Formula & Space group & Case & Theory & Remark & Result & measured \\
\hline
IrBa$_{4}$O$_{6}$ & R$\bar{3}$c & (11$\bar{2}$0) surface & the study of adsorption in HSE06+D4 (starting from r2SCAN's structures) & - & H adsorption energy (HSE06+D4) -1.16 eV & - \\
BaCa(CO$_3$)$_2$ & P2$_1$/m & (10-1) facet & DFT-r2SCAN & - & surface energy 0.54 J m-2 & - \\
GaS2 & P-1 & - & r2SCAN+rVV10 & - & modulus of elasticity in shear 16 GPa; Young's modulus of elasticity 39 GPa & - \\
Cd2ZnS3 & Imm2 & - & r2SCAN+rVV10 & - & theoretical band gap E$_{g}$ 1.75 eV & - \\
Pd3B & Pnma & (031) surface & RPBE & - & surface energy 1.09 J m-2 & - \\
CuSi$_{15}$B$_{8}$P$_{8}$ & C2 & - & DFT-r2SCAN & - & mass per unit volume 2.80 g/cm^3; energy relative to the most stable decomposition products 116 meV per atom; cohesive energy of the solid 4.83 eV atom⁻¹; DOS at E$_{F}$ 0.12 per eV per atom & - \\
MnCo3Ge2 & P-3m1 & (0001) surface & DFT-r2SCAN & - & surface energy 1.21 J m-2 & - \\
lithium aluminum selenide & I-42d & - & r2SCAN+rVV10 & - & formation energy per atom -1.25 eV atom⁻¹ & - \\
PbTiB$_{2}$O$_{6}$ & R$\bar{3}$ & (0001) surface & DFT-r2SCAN & - & surface energy 0.40 J m-2 & - \\
PdAsS & Pbcn & (100) surface & band alignment (HSE06, as a correction to r2SCAN+rVV10) & - & energy difference E$_{C}$ − E(H⁺/H₂) at pH 7 (HSE06, vacuum scale) -0.60 eV; band-edge overpotential for oxygen evolution χ(O₂) at pH 7 (HSE06) 0.86 eV; min(HER margin, OER margin) at pH = 7 (HSE06, most stable surface) -0.60 eV & - \\
ZrTl$_{2}$S$_{3}$ & P2$_{1}$/m & - & r2SCAN+rVV10 & - & theoretical band gap E$_{g}$ 1.02 eV & - \\
AlGa$_{7}$Cu$_{8}$O$_{16}$ & C2/m & (20$\bar{1}$) surface & DFT-r2SCAN & - & surface energy 0.88 J m-2 & - \\
Ga$_{24}$Ge$_{5}$O$_{48}$C & P1 & without spin polarization & r2SCANh & - & formation energy per atom -1.98 eV atom⁻¹ & - \\
NdKO$_{2}$ & R$\bar{3}$m & - & DFT-r2SCAN & - & mass per unit volume 5.04 g/cm^3; energy relative to the most stable decomposition products -122 meV per atom & density 5.16 g/cm³ (α-NaFeO2 type, X-ray density) \\
HfMgO$_{3}$ & R3c & (11$\bar{2}$0) surface & DFT-r2SCAN & - & adsorption energy of the undissociated H$_{2}$ molecule with the r²SCAN meta-GGA -0.28 eV & - \\
BaSrPrNbO6 & P-1 & - & r2SCAN+rVV10 & 4f moments left out & magnetic moment per atom 0.00 μ_B/atom & - \\